cubic AlGaPtRu in F-43m was studied in r²SCAN, where its mean Bader charge on ruthenium atoms equals -1.10 e, its mean Bader charge on platinum atoms equals -1.80 e, its mean Bader charge on gallium atoms equals 0.74 e and its mean Bader charge on aluminum atoms equals 2.16 e. Within r²SCAN, TbCo2Ge2 in I4/mmm is found to have a colour parameter L* of 71, a CIE 1976 a* coordinate of 2, a CIE 1976 b* coordinate of 0.00 and a C* (CIELAB color) of 2. monoclinic Cs<sub>2</sub>F<sub>5</sub>Yb in C2/m was studied in r2SCAN shifted to the HSE06 gap, where its long-wavelength refractive index equals 1.42, its optical permittivity ε<sub>opt</sub> equals 2.02, its n(589 nm) equals 1.43, its long-wavelength birefringence equals 0.010, its optical anisotropy Δn (589 nm) equals 0.010 and its constringence equals 150. orthorhombic Cu<sub>3</sub>Ni<sub>2</sub>Pt<sub>3</sub> in Immm was studied in r²SCAN, where its elastic tensor component C<sub>11</sub> equals 250 GPa, its elastic tensor component C<sub>12</sub> equals 181 GPa, its elastic tensor component C<sub>13</sub> equals 175 GPa, its elastic tensor component C<sub>22</sub> equals 284 GPa, its elastic tensor component C<sub>23</sub> equals 183 GPa and its elastic tensor component C<sub>33</sub> equals 276 GPa. Within r²SCAN, monoclinic Mn<sub>2</sub>Na<sub>3</sub>PuS<sub>6</sub> in C2/m is found to have a (ρλ)_max (worst transport axis) of 287 ×10⁻¹⁶ Ω m² and a current spin polarization of 100 %. tetragonal Cl<sub>4</sub>F<sub>2</sub>K<sub>2</sub>Os in I4/mmm was studied in r2SCAN+rVV10, where its hole effective mass in the ab plane equals 1.4 m_0. Within r²SCAN, hexagonal LaMg<sub>2</sub> in P6/mmm is found to have a 400–700 nm absorption cross section per volume of a sphere in water in the small-particle limit of 19 μm²/μm³ and a 700–1350 nm absorption cross section per volume of a sphere in water in the small-particle limit of 4.6 μm²/μm³. cubic Ag<sub>4</sub>PdSr in F-43m was studied in r²SCAN, where its V<sub>zz</sub>(Sr) equals 0.00 ×10²¹ V/m², its V<sub>zz</sub>(Pd) equals 0.00 ×10²¹ V/m², its V<sub>zz</sub>(Ag) equals -9.90 ×10²¹ V/m² and its η of the EFG at Ag equals 0.00. tetragonal Mg<sub>4</sub>NiRh in P4/mmm was studied in r²SCAN, where its ħω_p (intraband, unscreened) equals 5.07 eV, its smallest eigenvalue of the unscreened plasma frequency tensor equals 4.90 eV, its energy of the lowest plasmon mode equals 13.24 eV, its LSPR quality factor −ε′/ε″ (λ = 633 nm) equals 0.39, its fraction of incident sunlight absorbed by an opaque specimen equals 38 % and its light transmittance τ<sub>v</sub> of a 10 nm layer equals 31 %. monoclinic Au<sub>8</sub>Sn<sub>2</sub>Zn in C2/m was studied in r²SCAN, where its average volume per atom equals 19.3 Å³ per atom. Cu2ZnZrS4 in I-42m was studied in r²SCAN, where its centroid of the occupied S 3p PDOS (E<sub>VBM</sub> = 0) equals -3.58 eV. Within r²SCAN, orthorhombic Al<sub>3</sub>Cu<sub>4</sub>Zn in Pmma is found to have a reflectivity at 450 nm of 73 %, a reflectivity at 550 nm of 70 %, a reflectivity at 633 nm of 68 % and a reflectivity at 650 nm of 67 %.